Calculations on CeSnO4 in P4/mmm (1 + 1 superlattice) with PBEsol yield a formation energy from the elements of -2.38 eV/atom.

With r²SCAN, we obtain for ordered Sr2.5Ca0.5Ga2As4 in C2 a hole effective mass (harmonic mean over directions) of 0.264 m_0, a maximum zone-centre phonon frequency ω_max of the modelled cell of 244.3 cm⁻¹ and a mixing energy relative to Ca3Ga2As4 and Sr3Ga2As4 in the C2/c structure of -7.409 meV atom⁻¹.

With RPA@r2SCAN, we obtain for LiCu3 in Pm-3m a formation energy from the elements of -0.02 eV/atom.

With HISS+SOC, we obtain for TiAuAl2 in P4/mmm a theoretical energy band gap of 0.00 eV.

With N12, we obtain for EuVNiAs2 in I-4m2 a formation energy from the elements of -0.76 eV/atom.

Experimentally, unstrained V2AlC (MAX phase, P63/mmc) has a band gap of 0 eV (a metal, no gap). With PBEsol, we obtain for 211 MAX phase V2AlC (-1% uniaxial strain along [11-20]) a theoretical energy band gap of 0.00 eV.

Calculations on Ba2NbSnO6 in Fm-3m with r²SCAN yield a theoretical energy band gap of 0.00 eV.

Calculations on MoRh6Ga in P4/mmm with SevenNet-l3i5 (machine-learned potential) yield an elastic tensor component C44 of 111.9 GPa, a ν_VRH of 0.348, a polycrystalline longitudinal sound velocity of 5.631 km/s, a transverse elastic wave velocity in the polycrystal of 2.718 km/s and a Debye temperature derived from elastic moduli of 374.7 K.

With PET-OMAD-S (machine-learned potential), we obtain for Au3Sn in Pmmn a lowest zone-center optical phonon frequency (negative if imaginary) of 43.11 cm⁻¹.

Calculations on NiZrF6 in Fm-3m (-1.5% biaxial strain in the (001) plane) with AM05+U yield a magnetization M of 0.25 μB/atom.

With HSE06, we obtain for ordered GeS0.2Se0.6Te0.2 in R3m (-0.5% biaxial strain in the (0001) plane) a mean atomic volume of 23.5 Å³ per atom.

With AM05, we obtain for orthorhombic CsSnBr3 in Pnma a mean atomic volume of 38.2 Å³ per atom.

With MS1, we obtain for B4AsP3 in P-43m a CBM effective mass of 0.32 m_0.

With PBEsol, we obtain for Na2BaSnBr6 in R3 a compression modulus of 17 GPa.

With PBEsol, we obtain for BaTaNbO6 in Cm a mean atomic volume of 15.5 Å³ per atom.

With HSE06, we obtain for Sr2LaTaO6 in C2/m a D_calc of 6.480 g/cc, an average distance from each atom to its closest neighbor of 2.138 angstrom, a unit-cell parameter a of 10.20 angstrom, a unit-cell edge length b of 5.977 angstrom, a unit-cell parameter c of 6.001 angstrom and an interaxial angle β in the conventional cell of 124.1 degrees.